Relaxed structures from a DFT study of these cases:
- C on O's site with added H near the interface of amorphous HfO2 on amorphous In3GaZn2O8
- C on O's site near the interface of amorphous HfO2 on amorphous In3GaZn2O8

They can include metastable forms and reference structures, such as a clean host or a free molecule. Learned potentials proposed many of the starting structures, and made any amorphous part.

A periodic cell (CGa10Hf40In30O159Zn20, charge +4), relaxed in r2SCAN:
260
Lattice="11 0 0 0 11 0 0 0 26.6804" pbc="T T T"
O 4.309 5.805 0.331
In 1.715 9.323 0.303
O 5.104 0.026 0.512
O 3.469 8.317 0.73
Ga 0.822 4.135 0.762
O 10.486 5.434 0.885
In 9.625 1.866 0.983
Zn 5.085 1.909 1.079
O 0.4 7.827 1.137
O 6.974 5.336 1.429
Zn 6.897 7.436 1.443
O 7.419 9.69 1.492
O 8.848 7.376 1.59
In 9.616 9.417 1.827
O 0.562 2.658 1.911
O 0.698 10.252 1.938
O 1.922 5.079 2.018
In 4.85 9.541 1.991
In 1.859 1.002 2.058
In 3.654 6.529 2.141
Zn 7.227 0.423 2.341
In 8.864 5.282 2.312
O 3.565 2.205 2.386
Ga 0.728 6.499 2.42
O 9.236 0.429 2.503
Zn 5.944 4.122 2.48
O 6.392 2.265 2.555
O 9.113 3.217 2.737
O 5.378 7.635 2.773
O 3.135 10.454 2.956
Zn 3.016 3.816 3.313
O 2.116 7.369 3.307
O 4.592 5.025 3.466
O 5.798 10.707 3.566
O 10.507 5.892 3.66
In 1.561 9.278 3.739
Zn 4.314 0.938 3.771
O 10.281 9.082 3.915
Zn 7.78 2.408 3.975
In 10.966 3.439 3.951
O 0.699 1.298 4.224
O 7.88 5.592 4.223
In 9.977 0.128 4.532
In 5.78 6.548 4.654
In 9.25 7.354 4.675
O 1.845 3.851 4.841
O 7.292 8.05 4.897
O 8.03 0.648 4.965
In 6.671 9.908 5.323
O 3.533 1.424 5.417
O 9.74 3.57 5.61
O 7.033 3.028 5.672
O 3.854 6.834 5.705
Ga 8.043 4.603 5.825
O 1.889 9.193 5.796
In 1.567 1.371 6.166
In 2.615 5.206 6.234
O 6.279 5.43 6.34
O 4.75 9.706 6.284
O 10.767 0.036 6.508
Ga 3.422 8.418 6.493
O 9.894 7.907 6.572
Ga 4.259 0.422 6.775
Zn 5.457 3.51 6.781
Zn 0.329 9.133 6.934
In 7.623 1.374 6.97
O 7.477 10.292 7.228
O 5.566 1.509 7.416
O 8.781 5.263 7.421
O 0.929 5.452 7.387
O 3.8 4.109 7.495
In 10.49 3.895 7.627
O 2.75 0.427 7.815
O 0.848 2.267 7.947
Ga 9.08 7.011 7.909
O 9.085 2.233 8.11
Zn 6.433 5.92 8.162
O 3.039 8.122 8.309
In 10.373 0.511 8.524
O 7.484 7.458 8.745
O 6.378 3.967 8.76
O 0.579 9.662 8.862
Zn 1.153 6.295 9.053
In 7.043 9.542 9.087
O 10.264 6.934 9.326
In 2.692 9.973 9.322
Zn 5.413 1.149 9.384
Zn 2.142 1.995 9.378
In 4.406 4.293 9.523
O 4.922 10.238 9.594
O 7.282 1.08 9.688
O 9.106 9.873 9.721
In 8.011 3.237 9.78
O 10.042 4.166 9.807
O 4.043 2.323 9.947
O 5.3 6.257 9.868
O 2.655 5.381 10.078
In 3.55 7.287 10.191
Ga 10.577 8.672 10.202
O 10.471 1.079 10.504
O 1.305 7.579 10.64
O 2.37 0.374 10.791
Ga 9.72 5.775 10.85
In 6.948 6.901 11.106
O 6.616 8.949 11.141
In 8.557 0.43 11.166
O 1.671 2.848 11.183
O 7.946 5.054 11.209
O 9.068 7.464 11.457
O 3.484 8.865 11.531
Ga 5.071 9.889 11.544
In 10.616 2.917 11.57
Zn 0.77 0.25 11.816
O 8.508 2.533 11.807
In 3.623 1.803 11.956
In 2.064 4.705 12.001
O 10.996 9.465 11.984
O 5.479 0.648 12.21
O 10.892 5.082 12.183
O 4.088 3.943 12.253
In 1.614 8.126 12.648
Zn 7.96 4.031 12.937
O 5.923 6.37 12.939
O 8.297 10.587 13.003
In 9.359 8.665 13.107
O 10.934 1.423 13.164
O 2.854 6.342 13.302
Ga 4.54 5.286 13.379
O 5.202 9.598 13.612
O 2.798 0.956 13.69
O 10.922 7.313 13.802
O 1.35 3.85 13.931
Hf 6.576 0.062 14
O 6.282 3.399 14.052
Zn 6.001 7.87 14.109
Zn 3.445 10.214 14.311
O 9.127 4.556 14.384
Hf 0.015 5.411 14.351
O 7.872 8.266 14.449
C 5.91 2.237 14.454
O 2.259 8.659 14.605
Zn 9.808 0.783 14.678
Hf 1.285 1.975 14.677
O 4.359 5.258 15.251
O 8.1 0.53 15.392
O 5.019 2.322 15.441
O 0.474 10.981 15.422
Hf 3.082 7.008 15.483
Zn 8.498 6.943 15.597
O 10.552 2.569 15.673
O 4.896 7.932 15.752
O 1.507 5.771 15.905
O 5.788 10.817 16.062
Hf 5.821 4.224 16.233
O 7.085 5.663 16.221
O 10.022 5.952 16.214
O 2.548 2.328 16.303
O 3.062 10.545 16.257
O 7.434 2.919 16.45
Hf 9.228 3.908 16.435
Hf 1.238 9.741 16.735
Hf 4.192 0.957 16.956
O 7.593 7.932 17.188
Hf 5.778 9.011 17.187
Hf 7.766 1.012 17.296
O 2.381 7.845 17.296
O 10.698 8.314 17.387
O 10.994 4.198 17.687
Hf 0.582 6.435 17.656
O 9.454 10.761 17.697
Hf 1.827 3.371 17.87
O 9.222 2.18 18.228
O 5.582 4.532 18.203
O 8.506 4.789 18.206
O 5.901 1.412 18.256
Hf 7.071 6.204 18.297
Hf 9.007 8.91 18.419
O 4.442 10.095 18.435
O 5.295 7.498 18.492
O 7.172 10.126 18.492
O 1.281 10.75 18.465
O 3.44 2.139 18.628
O 2.132 5.184 18.72
O 0.916 2.164 19.139
Hf 10.448 0.658 19.267
Hf 9.915 3.792 19.497
O 10.633 6.003 19.515
Hf 3.569 8.255 19.468
Hf 5.231 2.993 19.587
O 8.255 7.279 19.554
O 1.506 7.826 19.807
O 9.996 9.585 20.034
Hf 2.479 0.828 20.098
Hf 5.891 10.745 20.051
O 6.896 2.744 20.489
O 3.635 6.641 20.65
O 4.556 1.179 20.689
O 9.795 2.036 20.706
O 8.59 4.678 20.703
Hf 1.493 5.855 20.654
O 2.715 9.866 20.742
O 5.04 9.126 20.874
O 0.638 0.299 21.01
O 0.393 4.091 21.035
O 4.358 3.87 21.144
Hf 9.275 6.468 21.206
Hf 0.703 9.185 21.247
O 7.325 10.764 21.36
O 2.302 2.067 21.7
O 0.096 7.081 21.905
Hf 0.282 2.239 22.132
Hf 7.51 3.676 22.134
O 8.042 7.734 22.139
Hf 4.349 5.651 22.333
O 6.374 5.369 22.37
O 2.218 5.724 22.529
Hf 4.145 2.264 22.711
Hf 3.892 9.258 22.653
Hf 8.21 9.657 22.694
O 1.97 8.667 22.834
O 10.225 9.496 22.808
O 4.202 0.159 23.109
O 8.8 5.405 23.08
O 6.197 2.469 23.233
O 8.949 2.699 23.285
O 4.814 7.504 23.27
O 4.009 4.134 23.64
O 0.596 0.763 23.736
O 0.468 3.346 23.829
Hf 7.23 6.72 23.849
Hf 1.324 6.963 23.856
O 8.635 0.027 24.25
O 7.258 8.777 24.27
O 3.222 1.928 24.579
Hf 9.748 4.273 24.583
Hf 7.532 1.774 24.707
Hf 10.508 10.321 24.731
O 6.133 0.287 24.92
O 10.908 5.994 24.899
O 3.754 9.296 24.854
O 5.718 5.869 24.986
O 2.811 6.378 25.008
Hf 4.131 0.208 25.3
Hf 1.178 1.954 25.305
O 0.592 8.576 25.253
O 8.016 3.61 25.454
O 8.383 6.367 25.491
Hf 3.849 4.369 25.63
Hf 4.462 7.464 25.643
Hf 7.26 9.972 26.116
O 10.862 0.612 26.233
O 10.578 3.157 26.194
O 9.276 9.222 26.224
O 5.288 3.192 26.349
O 2.148 3.586 26.292
Zn 6.734 4.757 26.302
Hf 10.013 7.187 26.375
O 2.396 0.384 26.526
O 7.934 1.038 26.641
O 6.058 8.325 26.551

A periodic cell (CGa10Hf40In30O159Zn20, charge +4), relaxed in r2SCAN:
260
Lattice="11 0 0 0 11 0 0 0 26.6804" pbc="T T T"
O 4.283 5.829 0.325
In 1.699 9.344 0.288
O 5.098 0.042 0.503
O 3.448 8.335 0.727
Ga 0.805 4.15 0.753
O 10.479 5.457 0.885
In 9.612 1.879 0.971
Zn 5.086 1.924 1.067
O 0.382 7.849 1.131
O 6.962 5.346 1.423
Zn 6.886 7.449 1.433
O 7.409 9.705 1.489
O 8.834 7.388 1.593
In 9.609 9.427 1.82
O 0.552 2.67 1.9
O 0.692 10.268 1.932
In 1.857 1.016 2.04
O 1.91 5.086 2.016
In 4.845 9.55 1.979
In 3.645 6.542 2.142
Zn 7.222 0.43 2.347
In 8.854 5.291 2.305
O 3.562 2.218 2.375
Ga 0.714 6.511 2.406
O 9.231 0.44 2.493
Zn 5.938 4.125 2.471
O 6.378 2.267 2.565
O 9.104 3.225 2.731
O 5.37 7.644 2.773
O 3.133 10.47 2.946
Zn 3.007 3.828 3.299
O 2.102 7.378 3.297
O 4.588 5.03 3.458
O 5.793 10.707 3.566
O 10.503 5.892 3.654
In 1.562 9.292 3.725
Zn 4.319 0.954 3.754
In 10.967 3.447 3.939
O 10.281 9.085 3.911
Zn 7.781 2.409 3.974
O 0.703 1.301 4.209
O 7.877 5.579 4.222
In 9.982 0.133 4.519
In 5.787 6.534 4.648
In 9.254 7.353 4.67
O 1.851 3.832 4.843
O 7.295 8.038 4.89
O 8.033 0.638 4.955
In 6.673 9.896 5.311
O 3.546 1.419 5.412
O 9.747 3.554 5.605
O 7.047 3.01 5.682
O 3.859 6.81 5.696
Ga 8.05 4.591 5.823
O 1.904 9.189 5.783
In 1.577 1.375 6.144
In 2.64 5.172 6.242
O 6.286 5.414 6.343
O 4.756 9.688 6.28
O 10.782 0.027 6.493
Ga 3.429 8.396 6.475
O 9.911 7.885 6.57
Ga 4.269 0.407 6.76
Zn 5.475 3.485 6.794
Zn 0.339 9.123 6.911
In 7.645 1.344 6.965
O 7.494 10.26 7.216
O 5.587 1.475 7.413
O 8.795 5.243 7.419
O 0.947 5.425 7.383
O 3.82 4.08 7.516
In 10.499 3.874 7.621
O 2.769 0.424 7.817
O 0.864 2.249 7.935
Ga 9.114 6.985 7.915
O 9.102 2.198 8.116
Zn 6.467 5.891 8.164
O 3.056 8.089 8.295
In 10.412 0.494 8.515
O 6.407 3.934 8.769
O 7.519 7.426 8.753
O 0.609 9.641 8.842
Zn 1.195 6.287 9.035
In 7.078 9.506 9.079
Zn 2.193 1.964 9.342
O 10.301 6.895 9.328
In 2.719 9.944 9.301
Zn 5.442 1.087 9.374
In 4.443 4.262 9.549
O 4.944 10.176 9.601
O 7.311 1.004 9.682
O 9.148 9.821 9.714
In 8.025 3.185 9.793
O 10.048 4.124 9.798
O 4.089 2.278 9.938
O 5.34 6.23 9.869
O 2.69 5.374 10.067
In 3.597 7.274 10.181
Ga 10.628 8.641 10.191
O 10.513 1.016 10.512
O 1.345 7.584 10.622
O 2.419 0.317 10.798
Ga 9.743 5.718 10.852
O 1.707 2.802 11.133
In 6.976 6.863 11.121
In 8.591 0.353 11.156
O 6.684 8.934 11.155
O 7.972 4.999 11.255
O 9.091 7.402 11.446
In 10.652 2.871 11.544
O 3.548 8.798 11.576
Ga 5.116 9.842 11.556
Zn 0.818 0.208 11.816
O 8.544 2.456 11.791
In 3.668 1.765 11.942
In 2.094 4.66 11.966
O 0.024 9.422 12.011
O 5.546 0.61 12.204
O 4.136 3.926 12.203
O 10.918 5.013 12.178
In 1.646 8.063 12.65
O 5.916 6.379 12.933
Zn 8.031 3.938 12.965
O 8.421 10.554 13.045
In 9.414 8.536 13.112
O 10.959 1.419 13.183
O 2.851 6.288 13.315
Ga 4.559 5.258 13.364
O 5.262 9.582 13.633
O 2.853 0.897 13.663
O 10.968 7.192 13.804
O 1.443 3.769 13.851
Hf 6.622 0.059 13.998
O 6.335 3.399 14.024
Zn 6.022 7.837 14.15
Zn 3.49 10.153 14.314
Zn 9.803 0.447 14.428
C 5.962 2.235 14.431
O 9.267 4.3 14.422
Hf 0.086 5.27 14.377
O 7.905 8.245 14.448
O 2.262 8.623 14.602
Hf 1.351 1.914 14.671
O 4.373 5.235 15.23
O 8.165 0.623 15.349
O 5.082 2.321 15.411
O 0.45 10.994 15.412
Hf 3.072 6.954 15.487
Zn 8.531 6.97 15.652
O 4.866 7.922 15.759
O 0.111 2.914 16.012
O 1.539 5.645 15.97
O 5.857 10.835 16.05
O 2.682 2.27 16.224
Hf 5.853 4.229 16.224
O 7.072 5.705 16.194
O 10.033 5.93 16.186
O 3.085 10.519 16.244
O 7.463 2.946 16.449
Hf 9.291 3.9 16.526
Hf 1.254 9.719 16.724
Hf 4.189 0.986 16.94
O 7.562 7.967 17.178
Hf 5.745 9.035 17.186
Hf 7.745 1.027 17.254
O 2.325 7.833 17.257
O 10.658 8.335 17.367
Hf 1.65 3.368 17.639
Hf 0.555 6.448 17.684
O 9.408 10.789 17.692
O 10.887 4.365 17.875
O 5.884 1.454 18.233
O 9.241 2.229 18.153
O 5.562 4.57 18.18
O 8.452 4.827 18.2
Hf 7.03 6.241 18.291
Hf 8.979 8.932 18.427
O 4.427 10.123 18.433
O 1.27 10.736 18.434
O 5.265 7.527 18.493
O 7.141 10.145 18.498
O 3.393 2.178 18.572
O 2.06 5.146 18.705
O 0.889 2.172 19.037
Hf 10.439 0.69 19.225
Hf 3.568 8.292 19.5
Hf 5.158 3.041 19.555
Hf 9.839 3.825 19.555
O 10.595 6.127 19.574
O 8.201 7.32 19.554
O 1.512 7.849 19.807
Hf 2.455 0.885 20.048
O 9.989 9.6 20.021
Hf 5.869 10.791 20.041
O 6.845 2.802 20.46
Hf 1.471 5.854 20.623
O 3.628 6.661 20.647
O 4.517 1.222 20.661
O 9.757 2.038 20.674
O 8.522 4.751 20.715
O 2.696 9.913 20.737
O 5.022 9.163 20.877
O 0.615 0.338 20.971
O 0.326 4.109 21.038
O 4.334 3.907 21.145
Hf 9.251 6.531 21.215
Hf 0.694 9.216 21.234
O 7.293 10.813 21.362
O 2.264 2.107 21.671
O 0.079 7.125 21.933
Hf 0.246 2.244 22.118
Hf 7.444 3.711 22.122
O 7.999 7.785 22.137
Hf 4.316 5.687 22.343
O 6.338 5.407 22.382
O 2.187 5.736 22.508
Hf 4.107 2.296 22.693
Hf 3.871 9.298 22.655
Hf 8.181 9.703 22.69
O 1.955 8.701 22.831
O 10.197 9.54 22.791
O 4.186 0.197 23.101
O 8.774 5.456 23.088
O 6.16 2.492 23.226
O 8.913 2.735 23.251
O 4.796 7.544 23.272
O 3.982 4.156 23.637
O 0.575 0.782 23.72
O 0.442 3.358 23.814
Hf 7.204 6.759 23.85
Hf 1.294 6.986 23.831
O 8.619 0.066 24.247
O 7.241 8.818 24.274
O 3.189 1.951 24.564
Hf 9.727 4.294 24.556
Hf 7.507 1.803 24.695
Hf 10.487 10.341 24.721
O 6.115 0.315 24.912
O 10.886 6.013 24.893
O 3.734 9.332 24.854
O 5.694 5.897 24.985
O 2.798 6.401 24.981
O 0.57 8.595 25.242
Hf 4.114 0.243 25.292
Hf 1.156 1.979 25.289
O 7.999 3.637 25.437
O 8.351 6.407 25.501
Hf 3.832 4.394 25.624
Hf 4.434 7.49 25.638
Hf 7.239 10 26.116
O 10.848 0.633 26.221
O 10.556 3.183 26.183
O 9.259 9.246 26.22
O 5.272 3.211 26.34
O 2.129 3.608 26.279
Zn 6.722 4.788 26.29
Hf 9.995 7.206 26.366
O 2.383 0.408 26.523
O 7.913 1.067 26.634
O 6.036 8.349 26.551

A periodic cell (CGa10Hf40In30O159Zn20, charge +3, net moment 1 μB), relaxed in r2SCAN:
260
Lattice="11 0 0 0 11 0 0 0 26.6804" pbc="T T T"
In 1.724 9.303 0.3
O 4.335 5.78 0.353
O 5.093 0.014 0.523
Ga 0.835 4.119 0.762
O 3.47 8.294 0.751
O 10.505 5.425 0.903
In 9.631 1.858 0.975
Zn 5.077 1.894 1.072
O 0.396 7.825 1.146
O 6.981 5.325 1.43
Zn 6.906 7.425 1.436
O 7.437 9.67 1.484
O 8.855 7.362 1.602
In 9.627 9.412 1.822
O 0.56 2.65 1.909
O 0.715 10.247 1.939
O 1.927 5.057 2.035
In 4.858 9.53 1.996
In 1.87 1 2.058
In 3.654 6.515 2.146
Zn 7.241 0.431 2.286
In 8.866 5.279 2.32
O 3.562 2.219 2.376
Ga 0.731 6.486 2.414
O 9.248 0.426 2.493
Zn 5.923 4.123 2.464
O 6.381 2.267 2.554
O 9.112 3.216 2.735
O 5.386 7.625 2.765
O 3.155 10.46 2.966
O 2.115 7.353 3.314
Zn 3.024 3.801 3.362
O 4.591 5.023 3.48
O 5.836 10.713 3.538
Zn 4.361 0.951 3.742
O 10.521 5.885 3.666
In 1.575 9.274 3.726
In 10.968 3.465 3.935
O 10.293 9.098 3.906
Zn 7.768 2.422 3.967
O 0.729 1.331 4.206
O 7.9 5.622 4.225
In 10.008 0.154 4.518
In 5.795 6.58 4.635
In 9.262 7.374 4.663
O 1.837 3.857 4.892
O 7.306 8.084 4.877
O 8.065 0.692 4.961
In 6.712 9.948 5.313
O 3.606 1.53 5.369
O 9.759 3.621 5.607
O 7.055 3.066 5.67
O 3.878 6.894 5.689
Ga 8.053 4.644 5.837
O 1.899 9.214 5.772
In 1.624 1.513 6.126
In 2.601 5.304 6.233
O 4.768 9.78 6.224
O 6.288 5.469 6.314
O 10.797 0.11 6.486
O 9.891 7.969 6.546
Ga 3.452 8.486 6.47
Ga 4.301 0.499 6.728
Zn 5.447 3.545 6.76
Zn 0.347 9.175 6.914
In 7.661 1.421 6.968
O 7.517 10.346 7.211
O 5.603 1.557 7.416
O 8.801 5.327 7.431
O 0.957 5.552 7.423
O 3.775 4.159 7.457
In 10.534 3.99 7.589
O 2.775 0.521 7.734
O 0.882 2.353 7.933
Ga 9.051 7.103 7.892
O 9.106 2.375 8.125
Zn 6.359 6.037 8.109
O 3.102 8.233 8.278
In 10.436 0.597 8.482
O 6.324 4.035 8.664
O 7.438 7.562 8.679
O 0.646 9.75 8.81
In 7.071 9.653 9.1
In 2.754 10.081 9.244
Zn 0.998 5.987 9.289
O 10.21 7.111 9.315
Zn 5.416 1.189 9.407
Zn 2.162 2.078 9.389
In 4.384 4.358 9.477
O 7.307 1.074 9.638
O 4.922 10.284 9.554
In 7.911 3.257 9.673
O 9.156 9.97 9.701
O 10.532 4.493 9.824
O 5.228 6.347 9.764
O 4.058 2.391 9.923
In 3.435 7.343 10.15
Ga 10.667 8.787 10.132
O 2.683 5.387 10.233
O 10.582 1.186 10.429
O 2.387 0.45 10.731
O 1.24 7.567 10.676
Ga 9.706 5.926 10.815
O 7.94 5.128 10.852
In 6.873 6.969 11.015
In 8.661 0.54 11.146
O 6.601 9.017 11.124
O 1.801 2.958 11.261
In 10.754 3.03 11.494
O 8.925 7.463 11.527
Ga 5.045 9.926 11.538
O 8.625 2.662 11.562
O 3.461 8.88 11.55
Zn 0.818 0.314 11.804
O 10.942 9.558 11.916
In 3.683 1.807 11.968
O 5.453 0.67 12.085
In 2.411 4.693 12.237
O 4.309 3.884 12.321
O 10.323 5.017 12.462
Zn 8.371 4.307 12.588
In 1.54 8.261 12.67
O 5.805 6.46 12.808
O 8.252 10.705 12.973
O 10.863 1.455 13.072
In 9.256 8.757 13.084
Ga 5.331 4.834 13.508
O 2.273 6.375 13.476
O 2.683 0.964 13.631
O 5.179 9.752 13.621
O 10.828 7.534 13.822
O 6.524 2.239 13.879
O 1.33 3.876 13.928
Hf 6.567 0.25 14.041
Zn 5.891 7.969 13.984
C 6.707 3.501 14.18
Hf 0.233 5.647 14.308
Zn 3.423 10.288 14.335
O 8.013 3.889 14.374
O 7.759 8.275 14.394
Zn 9.716 0.796 14.573
Hf 1.183 1.986 14.653
O 2.263 8.696 14.659
O 4.348 5.251 15.136
O 8.103 0.387 15.434
Zn 8.221 6.815 15.448
Hf 3.113 6.965 15.423
O 0.394 10.966 15.365
O 10.326 2.561 15.471
O 9.694 5.576 15.557
O 4.885 7.943 15.694
O 4.66 2.356 15.929
O 1.432 5.92 16.028
O 5.818 10.825 16.159
Hf 5.616 4.012 16.284
O 6.975 5.544 16.294
O 3.022 10.559 16.257
O 2.135 2.241 16.393
Hf 9.071 3.788 16.401
O 7.291 2.775 16.621
Hf 1.224 9.76 16.645
Hf 4.187 0.908 17.083
O 7.592 7.852 17.143
Hf 5.789 8.94 17.173
Hf 7.704 0.886 17.319
O 2.52 7.822 17.377
O 10.721 8.204 17.356
O 10.966 4.187 17.632
O 9.432 10.662 17.715
Hf 1.753 3.324 17.948
Hf 0.826 6.547 17.891
O 9.232 2.095 18.208
O 8.527 4.721 18.2
O 5.558 4.467 18.311
Hf 7.021 6.077 18.258
Hf 8.999 8.789 18.382
O 1.237 10.719 18.444
O 5.891 1.248 18.452
O 5.292 7.411 18.476
O 4.446 9.957 18.472
O 7.17 9.993 18.527
O 3.392 2.09 18.693
O 2.168 5.146 18.819
O 0.851 2.125 19.214
Hf 10.417 0.575 19.259
Hf 3.587 8.174 19.431
Hf 9.904 3.721 19.457
O 8.242 7.189 19.53
Hf 5.211 2.924 19.626
O 10.645 5.941 19.559
O 1.481 7.704 19.742
O 9.994 9.457 20.026
Hf 2.446 0.763 20.127
Hf 5.879 10.674 20.057
O 6.878 2.711 20.537
O 4.515 1.096 20.746
O 9.754 1.967 20.71
O 8.613 4.609 20.719
O 3.604 6.603 20.719
O 2.676 9.776 20.721
Hf 1.48 5.754 20.751
O 5.025 9.053 20.909
O 0.602 0.219 21.026
O 0.386 4.019 21.063
O 4.325 3.8 21.191
Hf 9.263 6.418 21.168
Hf 0.678 9.111 21.236
O 7.325 10.722 21.368
O 2.27 1.992 21.735
O 0.095 7.023 21.924
Hf 0.238 2.169 22.124
Hf 7.51 3.637 22.147
O 8.041 7.69 22.138
O 6.371 5.333 22.372
Hf 4.353 5.595 22.354
O 2.214 5.652 22.612
Hf 3.875 9.198 22.64
Hf 4.129 2.204 22.72
Hf 8.206 9.61 22.688
O 1.952 8.612 22.836
O 10.222 9.456 22.813
O 4.188 0.091 23.132
O 8.793 5.365 23.096
O 6.192 2.429 23.26
O 8.952 2.644 23.295
O 4.789 7.457 23.312
O 0.589 0.717 23.744
O 4.014 4.084 23.674
O 0.46 3.294 23.828
Hf 7.235 6.682 23.847
Hf 1.325 6.932 23.889
O 7.253 8.737 24.271
O 8.621 10.982 24.265
O 3.21 1.872 24.588
Hf 9.756 4.229 24.571
Hf 7.523 1.741 24.712
Hf 10.502 10.288 24.73
O 6.127 0.248 24.932
O 10.896 5.958 24.912
O 3.718 9.248 24.879
O 5.721 5.835 24.993
O 2.793 6.349 25.073
Hf 4.121 0.158 25.303
Hf 1.176 1.923 25.299
O 0.586 8.544 25.265
O 8.028 3.576 25.46
O 8.371 6.358 25.511
Hf 3.857 4.348 25.649
Hf 4.463 7.433 25.645
Hf 7.268 9.938 26.107
O 10.85 0.591 26.231
O 10.587 3.147 26.201
O 9.28 9.193 26.227
O 2.158 3.55 26.298
Zn 6.753 4.737 26.303
O 5.305 3.173 26.353
Hf 10.01 7.161 26.381
O 2.389 0.356 26.536
O 6.05 8.314 26.558
O 7.923 1.015 26.66
